{"compound": "Pm-3m TiRu(100) on I41/amd HfSiO4(110)", "method": "r2SCAN+rVV10 with HSE06 band edges", "remark": "this method failed a lab check: a barrier's change between two metals on one substrate", "Schottky barrier height for electrons [eV]": 1.94, "Schottky barrier height for holes [eV]": 5.35}
{"compound": "ML MoS2 covered by Tm0.8Ta0.2O1.7", "method": "r2SCAN with hybrid band edges", "remark": "a learned potential made the glass; this method failed its lab check; 4f levels left out", "conduction band discontinuity ΔEc (positive if higher in Tm0.8Ta0.2O1.7) [eV]": 3.018, "valence band discontinuity ΔEv (positive if higher in MoS2) [eV]": 0.741}
{"compound": "tetragonal K2HgO2(001) covered by orthorhombic RuB2(110)", "method": "r2SCAN+rVV10 with HSE06 band edges", "remark": "this method failed a lab check: a barrier's change between two metals on one substrate", "Schottky barrier height for electrons [eV]": 2.57, "Schottky barrier height for holes [eV]": 0.71}
{"compound": "monoclinic ZrSe3(001) covered by cubic TiW(110) [bcc (110)]", "method": "r2SCAN+rVV10 with HSE06 band edges", "remark": "this method failed a lab check: a barrier's change between two metals on one substrate", "Schottky barrier height for electrons [eV]": 0.03, "Schottky barrier height for holes [eV]": 0.91}
{"compound": "ML WSe2 covered by Si2Y2O7", "method": "r2SCAN with hybrid band edges", "remark": "a learned potential made the glass; this method failed its lab check", "conduction band discontinuity ΔEc (positive if higher in Si2Y2O7) [eV]": 1.952, "valence band discontinuity ΔEv (positive if higher in WSe2) [eV]": 3.581}
{"compound": "SrSi on O-terminated diamond(110)", "method": "r2SCAN with HSE06 band edges", "remark": "this method failed its lab check", "Schottky barrier height for electrons [eV]": 1.55, "Schottky barrier height for holes [eV]": 3.74}
{"compound": "CoAl(110) in contact with LiCl(110)", "method": "r2SCAN+rVV10 with HSE06 band edges", "Schottky barrier height for electrons [eV]": 3.60}
{"compound": "Pm-3m HfRu(110) on R-3m CaCN2(01-12)", "method": "r2SCAN+rVV10 with HSE06 band edges", "remark": "this method failed a lab check: a barrier's change between two metals on one substrate", "Schottky barrier height for electrons [eV]": 1.71, "Schottky barrier height for holes [eV]": 3.15}
{"compound": "amorphous Nb0.6Ta0.4O2.5 on 4H-SiC", "method": "r2SCAN with hybrid band edges", "remark": "a learned potential made the glass; this method failed a lab check: barrier for electrons", "conduction band discontinuity ΔEc (positive if higher in Nb0.6Ta0.4O2.5) [eV]": -0.304}
{"compound": "Pt_Er at the Er3Si5(11-21)/Si(001) interface", "system": "1.69×10¹⁴ cm⁻²", "method": "HSE", "remark": "another sort of site lies lower; an idealized interface; the same calculation in r2SCAN failed its lab check", "Schottky barrier height for electrons, φBn [eV]": 0.85, "Schottky barrier height for holes [eV]": 0.30}
{"compound": "AuAl2/AlAs(001) contact", "method": "r2SCAN with HSE06 band edges", "remark": "this method failed a lab check: a barrier's change between two contacts on one III–V crystal; this method failed a lab check: a barrier's change between two nitrides or other such compounds on Si or Ge", "Schottky barrier height for electrons [eV]": 1.09, "Schottky barrier height for holes [eV]": 0.90}
{"compound": "tetragonal TeO2(100) covered by trigonal Ta2N(0001)", "method": "r2SCAN+rVV10 with HSE06 band edges", "remark": "this method failed a lab check: a barrier's change between two metals on one substrate", "Schottky barrier height for electrons [eV]": 1.20, "Schottky barrier height for holes [eV]": 2.93}
{"compound": "NiSi(010)/Si(001) contact with Se dopant atoms on interfacial Si sites", "system": "1.69×10¹⁴ cm⁻²", "method": "HSE", "remark": "a lone dopant may differ; an idealized interface; the same calculation in r2SCAN failed its lab check", "Schottky barrier height for electrons, φBn [eV]": 0.41, "Schottky barrier height for holes [eV]": 0.74}
{"compound": "P6/mmm SrPd5(10-10) on Pnma CaZrO3(010)", "method": "r2SCAN+rVV10 with HSE06 band edges", "remark": "this method failed a lab check: a barrier's change between two metals on one substrate", "Schottky barrier height for electrons [eV]": 1.71, "Schottky barrier height for holes [eV]": 3.92}
{"compound": "K(110) in contact with Hf-ended SrHfO3(101)", "method": "r2SCAN+rVV10 with HSE06 band edges", "Schottky barrier height for electrons [eV]": 0.88}
{"compound": "Rh(111) in contact with MgWO4(010)", "method": "r2SCAN+rVV10 with HSE06 band edges", "Schottky barrier height for electrons [eV]": 1.02}
{"compound": "Zr5Ge3/ZnO(000-1) contact", "method": "r2SCAN with HSE06 band edges", "remark": "this method failed its lab check", "Schottky barrier height for electrons [eV]": 0.09, "Schottky barrier height for holes [eV]": 2.41}
{"compound": "tetragonal AlGaAs2(112) [zincblende (110)] covered by tetragonal TiSb2(101)", "method": "r2SCAN+rVV10 with HSE06 band edges", "remark": "this method failed a lab check: a barrier's change between two metals on one substrate", "Schottky barrier height for electrons [eV]": 0.94, "Schottky barrier height for holes [eV]": 0.81}
{"compound": "orthorhombic Ca3AsN(100) covered by hexagonal TaSi2(10-10)", "method": "r2SCAN+rVV10 with HSE06 band edges", "remark": "this method failed a lab check: a barrier's change between two metals on one substrate", "Schottky barrier height for electrons [eV]": 0.57, "Schottky barrier height for holes [eV]": 1.06}
{"compound": "monolayer MoSSe (Se side down) on As(01-12)", "method": "r2SCAN+rVV10 with HSE06 band edges", "remark": "this method failed a lab check: a barrier's change between two contacts, against spectra", "Schottky barrier height for electrons [eV]": 0.82, "Schottky barrier height for holes [eV]": 1.127}
{"compound": "MoPt2Si3 on Si(110)", "method": "r2SCAN with HSE06 band edges", "remark": "this method failed its lab check", "Schottky barrier height for electrons [eV]": 0.76, "Schottky barrier height for holes [eV]": 0.36}
{"compound": "hexagonal SrCuAs(10-10) covered by monoclinic MoO2(10-1)", "method": "r2SCAN+rVV10 with HSE06 band edges", "remark": "this method failed a lab check: a barrier's change between two metals on one substrate", "Schottky barrier height for electrons [eV]": 0.67, "Schottky barrier height for holes [eV]": -0.14}
{"compound": "R-3m SrSn2As2(0001) on Pnnm CaCl2(010)", "method": "r2SCAN+rVV10 with HSE06 band edges", "remark": "this method failed a lab check: a barrier's change between two metals on one substrate", "Schottky barrier height for electrons [eV]": 2.27, "Schottky barrier height for holes [eV]": 4.78}
{"compound": "amorphous Nd0.7Ta0.3O1.8 on GaN", "method": "r2SCAN with hybrid band edges", "remark": "a learned potential made the glass; this method failed a lab check: barrier for electrons; 4f levels left out", "conduction band discontinuity ΔEc (positive if higher in Nd0.7Ta0.3O1.8) [eV]": 1.706}